{"formula": "Sr7Sn2Bi2", "sg": "R-3m", "case": "temperature: 900, bands: hse06", "xc": "Boltzmann transport at a constant relaxation time (r2SCAN's bands fitted to HSE06's, with spin-orbit coupling)", "Seebeck coefficient S at 900 K and zero doping [uV/K]": -400}
{"formula": "RbSn3Sb3", "sg": "Pnma", "case": "temperature: 900, bands: hse06", "xc": "Boltzmann transport at a constant relaxation time (r2SCAN's bands fitted to HSE06's, with spin-orbit coupling)", "Seebeck coefficient S at 900 K and zero doping [uV/K]": -194}